Calculated properties

1. H-terminated Si(111) with one H per top-layer Si atom, etch step (*Si)GeH2Cl → *SiCl + GeH2(g) (GeH2 leaving), 1.15 nm² cell: r2SCAN+rVV10 length of the new Si-Cl bond in the product 2.09 Å
2. amorphous SiO$_{2}$ surface with a coverage of 4.1 OH/nm², etch step (*O)3SiF + HCl(g) + H2O(g) → (*O)2SiClF + *OH + H2O(g) (HCl breaking the Si-O back bond, with H2O as the proton's relay), at the Si that starts bonded to F at 1.58, O at 1.60, O at 1.61 and O at 1.63 Å, whose 1.63 Å bond breaks, 1.45 nm² cell: r2SCAN+rVV10 (remark: one patch of a glass that a learned potential made; one site of one small amorphous model; the reference surface relaxed to a lower form; the surface is metastable, as it has a lower form) length of the new Si-Cl bond in the product 2.01 Å, length of the new O-H bond in the product 0.96 Å